HSE06 gives an O vacancy with added N near the interface of amorphous SiO2 on amorphous InGaZnO4 (model 2) (2.3 Å into the amorphous InGaZnO4 from interface 1) (remark: one site in one model; the defect moves or rebonds away from this site; an unsure charge correction; a lower structure may be missing; includes a wider rearrangement of the stack; not checked against measurements) an energy required to remove the N atom to a free neutral atom at fixed defect charge +2 of 1.37 eV, a nitrogen binding energy (positive when bound, relative to the free atom) for E_F at the top of the valence band of amorphous InGaZnO4 of 2.28 eV and a N binding energy with E_F at midgap of a-InGaZnO4 (free-atom reference, positive = bound) of 1.37 eV.